First-principles data

compound	symmetry	case	method	remark	formation enthalpy [eV per atom]
monoclinic Hf$_{4}$Co$_{2}$Ni$_{2}$SiGe$_{7}$	No. 8	-	GGA-PBEsol	-	-0.48
Sr3Ir2Ga4	C2/m	-	r²SCAN	-	-0.55
TaMo3S6Te2	Cm	-	PET-OMAD-S (machine-learned potential)	doubtful: it includes the strain energy of another functional's geometry	-0.83
RbBS2	R-3c	-	HSE	-	-0.96
GaAlTe3	Cc	-	DFT-LDA	doubtful: it includes the strain energy of another functional's geometry	-0.32
InSnCrF6	P3	sheet, 1 layer	rev-vdW-DF2	-	-2.31
orthorhombic Al$_{4}$TeS$_{5}$	No. 44	-	GGA-PBEsol	-	-0.95
Ca4Co4B3C	I4mm	-	DFT-LDA	doubtful: it includes the strain energy of another functional's geometry	-0.37
Rh4NiIn5	P4/mmm	-	MACE-MPA-0 (machine-learned potential)	-	-0.37
monoclinic TiAlNb$_{2}$C$_{4}$	No. 12	-	r²SCAN	-	-0.54
orthorhombic Zr$_{3}$MoRu$_{2}$Si$_{3}$	No. 38	-	GGA-PBEsol	-	-0.92
tetragonal SrCaSb	No. 139	-	MACE-MPA-0 (machine-learned potential)	-	-0.92
hexagonal Nb$_{3}$Zr$_{3}$GeSi$_{2}$	No. 189	-	AM05	doubtful: it includes the strain energy of another functional's geometry	-0.53
tetragonal PtRhNiAl$_{3}$	No. 139	-	DFT-LDA	doubtful: it includes the strain energy of another functional's geometry	-0.92
rhombohedral Ti$_{3}$Cu$_{3}$S$_{8}$	No. 166	-	N12	-	-0.81
hexagonal Zr$_{3}$Ti$_{3}$Sn$_{2}$Si	No. 189	-	DFT-LDA	doubtful: it includes the strain energy of another functional's geometry	-0.67
tetragonal TiIr$_{2}$In	No. 139	-	GGA-PBEsol	-	-0.56
orthorhombic Ti$_{2}$TaVO$_{8}$	No. 44	-	GGA-PBEsol	-	-2.88
tetragonal Ge$_{2}$Si$_{5}$C	No. 82	-	PET-MAD-S 1.6 (machine-learned potential)	-	0.10
trigonal MnPd$_{2}$O$_{6}$	No. 162	isolated sheet, 1-layer slab	DFT-LDA	doubtful: it includes the strain energy of another functional's geometry	-1.04
Ba3SrSb4H4	P1	-	DFT-LDA	doubtful: it includes the strain energy of another functional's geometry	-0.77
rhombohedral B$_{4}$P$_{2}$AsSb	No. 160	-	vdW-DF2	doubtful: it includes the strain energy of another functional's geometry	0.07
TiVMo2N4	P-6m2	-	GGA-PBEsol	-	-1.07
cubic V$_{6}$IrAu	No. 200	-	PET-OMat-S (machine-learned potential)	-	-0.28
Y6Bi3TeSe2	C2/m	-	PET-OMat-S (machine-learned potential)	-	-1.24
ErS	Fm-3m	-	r²SCAN	not the ground state; doubtful: it includes the strain energy of another functional's geometry	-2.27
tetragonal CaPtCuGa$_{2}$	No. 119	-	r²SCAN	-	-0.61
AgCu	P4/nmm	-	r2SCAN+SOC	doubtful: it includes the strain energy of another functional's geometry	0.05
Zr3Nb2N5	C2/m	-	vdW-DF-C09	doubtful: it includes the strain energy of another functional's geometry	-1.94
Ti3Si5C8	R3m	-	HSE	-	-0.22
Y3Sn3Ge	Cmcm	-	SG4	-	-0.80
tetragonal YRuSi	No. 129	-	GGA-PBEsol	-	-0.86